Relaxed structures from a DFT study of a free-standing (211) film of 5 cation layers cut from antipolar orthorhombic (Pbca) ZrO2; indexed on a 10.1 × 5.3 × 5.1 Å cell, at -3% biaxial strain, bare

They can include metastable forms, forms that only their symmetry keeps from distorting, and reference structures, such as a clean host or a free molecule. Many lattices were held, and may come from another functional. Learned potentials proposed many of the starting structures, and made any amorphous part.

A bulk crystal (ZrO2), relaxed in r2SCAN+rVV10 with the lattice of the film's plane held:
{"group": "P-1", "cell": {"a": 5.031, "b": 5.199, "c": 9.957, "alpha": 87.88, "beta": 87.8, "gamma": 87.86}, "sites": [["O", "2i", 0.0033, 0.7379, 0.4758], ["O", "2i", 0.0034, 0.2379, 0.0258], ["O", "2i", 0.1369, 0.3805, 0.7921], ["O", "2i", 0.1399, 0.8822, 0.7062], ["O", "2i", 0.3565, 0.8785, 0.207], ["O", "2i", 0.3653, 0.3818, 0.2928], ["O", "2i", 0.4957, 0.2376, 0.5245], ["O", "2i", 0.4984, 0.2594, 0.021], ["Zr", "2i", 0.2432, 0.533, 0.1145], ["Zr", "2i", 0.2477, 0.036, 0.384], ["Zr", "2i", 0.2526, 0.5334, 0.6127], ["Zr", "2i", 0.2576, 0.0309, 0.8821]]}

A film (80 O and 40 Zr atoms), relaxed in r2SCAN+rVV10:
120
Lattice="7.0987 0 0 0.2433 12.0712 0 0 0 28.6" pbc="T T F"
O 1.38 6.053 6.989
O 0.632 1.118 7.207
O 5.746 7.303 7.17
O 6.611 3.89 7.265
O 3.135 3.675 7.423
O 3.424 10.214 7.397
O 6.905 9.982 7.487
O 4.814 1.036 7.833
Zr 1.218 2.87 8.001
O 3.187 7.778 7.965
Zr 6.852 5.969 8.117
Zr 5.003 8.9 8.058
Zr 4.999 3.1 8.228
Zr 2.945 5.724 8.164
Zr 1.664 9.131 8.273
Zr 6.858 11.899 8.254
Zr 3.499 11.914 8.535
O 4.95 5.148 8.789
O 1.568 11.137 8.923
O 1.451 4.693 9.177
O 0.513 7.714 9.167
O 5.146 10.853 9.186
O 2.33 1.645 9.264
O 6.683 2.588 9.461
O 5.014 8.208 9.977
O 4.164 3.22 10.228
O 2.43 9.292 10.228
O 3.168 6.145 10.297
O 6.753 0.151 10.396
O 6.744 5.768 10.524
O 3.43 11.862 10.672
Zr 4.884 5.006 11.021
O 6.916 9.821 11.034
Zr 6.723 7.825 11.167
Zr 1.503 10.993 11.159
Zr 3.05 1.854 11.263
Zr 1.548 5.165 11.255
Zr 5.309 11.14 11.342
Zr 6.815 2 11.429
Zr 3.432 8.001 11.426
O 1.421 3.173 11.525
O 4.922 1.117 11.896
O 1.542 7.244 11.897
O 1.364 0.77 12.166
O 5.121 6.848 12.155
O 5.863 3.719 12.281
O 4.25 9.714 12.298
O 3.255 4.869 12.514
O 1.633 10.178 13.033
O 0.592 5.382 13.267
O 6.841 8.243 13.344
O 6.162 11.386 13.281
O 3.293 2.236 13.427
O 3.32 7.832 13.631
O 6.821 1.881 13.699
O 3.47 11.897 14.04
Zr 1.424 7.092 14.106
Zr 4.927 1.007 14.185
Zr 1.603 1.174 14.341
Zr 6.695 3.926 14.26
Zr 5.245 7.252 14.3
Zr 3.297 9.919 14.3
Zr 3.372 4.094 14.416
Zr 7.118 10.078 14.495
O 5.072 5.274 14.561
O 1.478 3.219 14.902
O 5.222 9.338 14.969
O 5.005 2.865 15.175
O 2.38 5.785 15.32
O 1.701 8.928 15.256
O 0.852 11.788 15.334
O 6.909 6.992 15.568
O 5.044 0.231 16.087
O 2.436 1.381 16.32
O 4.292 7.456 16.303
O 6.935 4.331 16.435
O 3.421 10.323 16.446
O 3.377 3.983 16.705
O 7 9.927 16.704
O 6.878 1.927 17.075
Zr 1.484 3.101 17.172
Zr 5.11 9.17 17.174
Zr 5.249 3.247 17.339
Zr 3.233 6.032 17.26
Zr 6.994 12.006 17.345
Zr 7.039 6.179 17.443
Zr 1.819 9.346 17.433
Zr 3.416 0.095 17.58
O 1.626 7.351 17.567
O 5.113 5.311 17.93
O 1.799 11.404 18.076
O 1.545 4.949 18.206
O 5.374 11.026 18.303
O 4.136 1.88 18.373
O 6.112 7.881 18.374
O 3.528 8.962 18.624
O 1.616 2.511 19.138
O 5.969 3.456 19.337
O 6.848 0.408 19.423
O 3.396 6.319 19.416
O 0.931 9.458 19.433
O 6.974 6.037 19.679
O 3.592 12.025 19.811
Zr 5.043 5.26 20.066
Zr 1.684 5.275 20.348
Zr 6.878 8.043 20.328
Zr 3.3 2.003 20.372
Zr 5.598 11.448 20.436
Zr 3.539 8.273 20.544
Zr 1.691 11.204 20.483
Zr 7.082 2.23 20.599
O 5.355 9.395 20.636
O 3.486 4.065 20.768
O 1.637 7.192 21.115
O 5.164 1.426 21.177
O 5.117 6.959 21.205
O 1.689 1.211 21.336
O 0.569 3.983 21.393
O 2.796 9.87 21.431
O 7.162 11.119 21.611

A film (80 O and 40 Zr atoms), relaxed in r2SCAN+rVV10:
120
Lattice="7.0987 0 0 0.2433 12.0712 0 0 0 28.7" pbc="T T F"
O 2.514 1.098 6.982
O 7.124 4.163 7.277
O 3.583 3.845 7.416
O 4.714 7.206 7.471
O 6.907 10.002 7.472
O 6.993 1.663 7.551
O 1.851 7.014 7.698
O 3.375 9.855 7.673
Zr 1.719 2.748 7.797
Zr 5.49 3.09 8.151
Zr 3.47 5.784 8.237
Zr 5.236 8.95 8.271
Zr 1.563 9.09 8.311
Zr 6.765 11.978 8.448
O 4.759 1.21 8.517
Zr 0.17 5.844 8.487
Zr 3.357 12.005 8.467
O 5.312 5.108 8.914
O 1.491 11.163 8.957
O 1.714 4.7 9.104
O 7.049 7.908 9.071
O 5.159 10.91 9.176
O 2.057 1.726 9.457
O 6.212 3.092 10.038
O 4.915 8.43 10.185
O 3.401 6.228 10.296
O 2.197 9.107 10.267
O 6.747 0.237 10.498
O 3.587 3.633 10.634
O 7.028 5.792 10.594
O 3.369 11.859 10.67
Zr 5.075 4.9 11.126
O 6.872 9.872 11.131
Zr 1.505 10.995 11.24
Zr 1.838 5.058 11.318
Zr 6.782 7.851 11.277
Zr 2.971 1.866 11.377
Zr 5.242 11.161 11.388
Zr 3.454 7.993 11.55
Zr 6.766 2.01 11.659
O 1.321 3.195 11.815
O 4.846 1.129 11.969
O 1.59 7.177 11.96
O 5.221 6.816 12.191
O 1.375 0.745 12.294
O 4.132 9.797 12.365
O 5.726 3.692 12.572
O 3.261 5.103 12.782
O 1.619 10.182 13.108
O 6.123 11.393 13.348
O 0.551 5.388 13.388
O 6.884 8.241 13.418
O 3.287 2.262 13.54
O 3.377 7.833 13.72
O 6.818 1.865 13.841
Zr 1.47 7.04 14.179
O 3.457 11.904 14.173
Zr 4.906 1.007 14.304
Zr 6.721 3.944 14.429
Zr 5.294 7.227 14.399
Zr 3.297 9.915 14.399
Zr 1.613 1.185 14.473
Zr 3.402 4.104 14.559
Zr 7.121 10.087 14.568
O 5.096 5.283 14.786
O 1.498 3.223 15.041
O 5.234 9.327 15.038
O 5.015 2.85 15.319
O 1.714 8.92 15.331
O 0.852 11.78 15.425
O 2.377 5.786 15.469
O 6.945 7.004 15.668
O 5.055 0.223 16.192
O 2.445 1.374 16.442
O 4.319 7.455 16.399
O 3.438 10.316 16.544
O 6.957 4.325 16.579
O 3.392 3.984 16.835
O 7.013 9.922 16.79
O 6.897 1.921 17.192
Zr 1.505 3.1 17.305
Zr 5.128 9.164 17.265
Zr 3.26 6.038 17.38
Zr 7.009 12.001 17.45
Zr 5.264 3.243 17.466
Zr 1.832 9.343 17.523
Zr 7.063 6.187 17.55
Zr 3.432 0.085 17.694
O 1.649 7.354 17.686
O 5.136 5.311 18.05
O 1.813 11.397 18.175
O 1.568 4.955 18.327
O 5.394 11.021 18.408
O 4.145 1.874 18.488
O 6.13 7.883 18.476
O 3.546 8.959 18.719
O 1.629 2.513 19.267
O 6.866 0.406 19.532
O 5.982 3.447 19.463
O 3.418 6.317 19.535
O 0.947 9.458 19.531
O 6.993 6.038 19.788
O 3.607 12.019 19.918
Zr 5.066 5.257 20.185
Zr 6.898 8.044 20.433
Zr 3.319 1.998 20.491
Zr 1.702 5.274 20.463
Zr 5.616 11.444 20.542
Zr 3.56 8.271 20.644
Zr 1.707 11.196 20.588
Zr 7.1 2.224 20.724
O 5.371 9.394 20.738
O 3.503 4.062 20.883
O 1.654 7.194 21.221
O 5.18 1.416 21.295
O 5.14 6.961 21.316
O 1.708 1.204 21.454
O 0.58 3.983 21.51
O 2.812 9.864 21.534
O 7.179 11.109 21.718

A film (80 O and 40 Zr atoms), relaxed in r2SCAN+rVV10:
120
Lattice="7.0987 0 0 0.2433 12.0712 0 0 0 28.9" pbc="T T F"
O 2.497 1.09 7.015
O 7.112 4.157 7.313
O 3.568 3.84 7.452
O 4.69 7.202 7.515
O 6.893 9.985 7.516
O 6.975 1.654 7.58
O 1.832 7.004 7.741
O 3.357 9.841 7.719
Zr 1.703 2.741 7.828
Zr 5.475 3.083 8.18
Zr 3.454 5.777 8.28
Zr 5.221 8.939 8.321
Zr 1.546 9.078 8.358
Zr 0.159 5.834 8.532
Zr 3.341 11.995 8.501
Zr 6.752 11.97 8.481
O 4.742 1.206 8.554
O 5.299 5.104 8.953
O 1.476 11.15 8.994
O 1.701 4.692 9.148
O 7.03 7.893 9.122
O 5.142 10.906 9.204
O 2.037 1.719 9.487
O 6.203 3.088 10.062
O 4.897 8.437 10.24
O 3.387 6.226 10.341
O 2.177 9.091 10.318
O 6.73 0.22 10.526
O 7.02 5.786 10.646
O 3.577 3.631 10.669
O 3.351 11.844 10.701
Zr 5.063 4.902 11.16
O 6.856 9.858 11.163
Zr 6.782 7.844 11.337
Zr 1.488 10.976 11.282
Zr 2.962 1.861 11.399
Zr 1.829 5.053 11.366
Zr 5.22 11.141 11.416
Zr 3.444 7.985 11.61
Zr 6.753 2 11.673
O 1.306 3.19 11.849
O 4.836 1.118 11.987
O 1.584 7.172 12.027
O 5.214 6.815 12.24
O 1.358 0.742 12.303
O 4.105 9.789 12.418
O 5.722 3.689 12.597
O 3.261 5.098 12.824
O 1.585 10.166 13.159
O 0.561 5.387 13.447
O 6.121 11.382 13.35
O 3.282 2.27 13.545
O 6.876 8.241 13.492
O 3.372 7.833 13.797
O 6.801 1.851 13.851
O 3.434 11.889 14.105
Zr 4.878 0.991 14.309
Zr 1.476 7.025 14.26
Zr 6.719 3.924 14.446
Zr 3.252 9.931 14.448
Zr 1.591 1.162 14.455
Zr 5.304 7.223 14.45
Zr 3.431 4.096 14.591
Zr 7.078 10.132 14.639
O 5.119 5.266 14.795
O 1.51 3.234 15.05
O 5.183 9.32 15.101
O 5.028 2.815 15.355
O 1.679 8.914 15.406
O 2.432 5.774 15.549
O 0.894 11.768 15.453
O 6.97 6.988 15.74
O 5.293 12.057 16.074
O 2.589 1.395 16.304
O 4.45 7.364 16.481
O 6.952 4.342 16.599
O 3.342 10.338 16.658
O 3.475 3.967 16.913
O 6.971 9.981 16.872
O 7.005 1.893 17.051
Zr 1.558 3.086 17.228
Zr 5.11 9.166 17.289
Zr 6.482 0.028 17.532
Zr 5.348 3.222 17.501
Zr 3.334 6.015 17.485
Zr 7.065 6.18 17.618
Zr 1.773 9.311 17.561
Zr 3.248 0.181 17.739
O 1.697 7.298 17.736
O 4.734 1.452 18.231
O 5.202 5.311 18.2
O 1.536 11.369 18.252
O 1.58 4.866 18.375
O 6.376 8.063 18.582
O 5.167 10.928 18.558
O 3.657 8.717 18.658
O 2.108 1.998 18.839
O 6.273 3.366 19.412
O 6.611 0.393 19.75
O 3.412 6.252 19.696
O 1.525 9.262 19.777
O 7.079 6.006 19.906
O 3.256 12.053 19.945
O 3.569 3.881 20.347
Zr 1.802 5.19 20.421
Zr 5.213 5.163 20.399
Zr 1.297 11.323 20.366
Zr 7.008 8.078 20.542
Zr 3.334 8.22 20.578
Zr 5.102 11.383 20.618
Zr 2.836 2.005 20.72
Zr 6.609 2.347 21.072
O 5.198 7.315 21.181
O 6.722 10.153 21.158
O 1.336 3.433 21.321
O 4.744 1.247 21.447
O 1.661 7.173 21.385
O 3.864 9.957 21.383
O 1.199 0.929 21.586
O 5.815 3.997 21.885
